Simulation summary

crystal  symmetry  case  lab value  method  remark  result
cubic Mo₃Si  Pm-3n, No. 223  off-center H on Mo's site  -  RPBE  not checked against measurements  ΔE_f relative to the most stable H site (Mo-rich limit set by E_f = 0 for a native defect) 1.38 eV; ΔE_f relative to the most stable H site (Si-rich limit set by E_f = 0 for a native defect) 0.52 eV; relative formation energy of H (most stable site = 0) at chemical potentials midway between the two limits 0.95 eV
cubic W  Im-3m, No. 229  Cl_{W}  -  r2SCAN + defect scattering theory  spin-orbit coupling would change it  dilute-limit defect resistivity per at.% 11.1 μΩ cm per at.%
a-GaZnO (Ga:Zn = 1:2)  -  Zn atom (neighbours O at 1.92, 1.94, 1.97 and 2.17 Å; nearest metal Ga at 2.91 Å; 2.41 Å from the defect) at interstitial H (charge +1; as a hydroxyl; nearest metals Zn at 2.3 Å, Zn at 2.4 Å, Ga at 2.5 Å, Zn at 2.5 Å and Zn at 2.6 Å)  -  HSE06 ΔSCF on r2SCAN geometries  not checked against measurements; a learned potential made the glass; without the cell's charged background, about 0.2 eV higher per unit of positive charge  Zn 2p core-level shift (CLS) from the mean Zn binding energy in the pristine film 0.69 eV
amorphous In-Ga-Zn oxide (In:Ga:Zn = 2:1:2)  -  Zn atom (bonded to 4 O; 3.11 Å from the defect) at interstitial H (charge +1; as a hydroxyl; nearest metals In at 2.5 Å, Zn at 2.7 Å, In at 2.8 Å, Ga at 2.9 Å and In at 3.1 Å)  -  r²SCAN  not checked against measurements; a learned potential made the glass; without the cell's charged background, about 0.2 eV higher per unit of positive charge; with the core hole its sign may differ  Zn 1s XPS binding energy shift (initial-state approximation) referenced to the mean of all Zn sites in the defect-free film 0.11 eV; change in the atom's initial-state Zn 1s binding energy on introducing the defect 0.08 eV
tetragonal MoSi₂(213)  I4/mmm, No. 139  axes: 3.2 × 3.2 × 7.9 Å  MoSi2 (I4/mmm): work function = 4.73 eV  optB88-vdW//rev-vdW-DF2  not checked against measurements  work function 4.43 eV
gaseous In(vinyl)3⁺  -  doublet, cation of: trivinylindium  -  ωB97X-D3(BJ)  -  center-to-ligand d_min(In–C) 2.076 Å; maximum In–C distance (central atom to ligand) 2.464 Å; smallest C–In–C valence angle 99 °; max. bond angle C-In-C 162 °
Si(100)-(2×1) with NH₂-Si-Si-H dimers, all oriented the same way along the row  -  reaction N-H* + InMe3 → N-InMe2* + CH4 (first ligand exchange), surface cell area 1.18 nm²  -  RPBE//r2SCAN+rVV10  not checked against measurements  adsorption energy prior to reaction, negative for binding 0.02 eV; ΔE_rxn from the separated reactants to the separated products -0.83 eV; product-complex energy relative to the separated reactants (products adsorbed, not yet desorbed) -0.76 eV; energy needed to release the adsorbed product into the gas phase -0.07 eV
rhombohedral GaInZnO₄  R3m, No. 160  Ag_{Zn}  -  DD-RSH-CAM  less sure for a partly filled d or f shell; the host's gap may be too wide; this method missed its lab check  E(+1/0) - E_VBM 1.71 eV; E_CBM - E(+1/0) 2.76 eV; E(0/-1) - E_VBM 3.02 eV; E_CBM - E(0/-1) 1.44 eV
nitrogen substituting for oxygen in amorphous indium gallium zinc oxide (In:Ga:Zn = 1:3:2)  -  relative to half a molecule each of N₂ and O₂, electron chemical potential at the CBM, O site originally bonded to Ga at 1.85, 1.87 and 1.89 Å  -  HSE06  a learned potential made the glass; not checked against measurements, and a related check on crystals missed; one site in one model  formation energy at charge +1 5.81 eV; formation energy at charge -1 3.04 eV
O vacancy with added 2 H near the interface of orthorhombic Hf0.5Zr0.5O2(100) on amorphous SiO2  -  0.3 Å from interface 1, on the orthorhombic Hf₀.₅Zr₀.₅O₂ side  -  HSE06  one site in one model  net spin magnetic moment in charge state 0 0.00 μ_B
gas-phase reaction PH2(OEt) → PH + EtOH  -  -  -  ωB97M(2)//PBE0-D3(BJ)  not checked against measurements  ΔrH(298 K) 224.9 kJ/mol
GaN  -  Va_{Ga}–B_{Ga}, N↑ − N↓ equivalent to 2 μB at q = -1 and 1 μB at q = -2  -  r²SCAN  such values missed their lab check  PL FWHM (0 K, electron capture, initial charge -1) 0.33 eV; PL band width W(0 K) for hole capture by the -2 state 0.30 eV